## calcium hafnium zirconium telluride Ca4Hf3ZrTe12 (P-1)
r²SCAN results
remark: doubtful: it includes the strain energy of another functional's geometry
energy of mixing from CaHfTe3 and CaZrTe3 in the Pnma structure: -0.161 meV/atom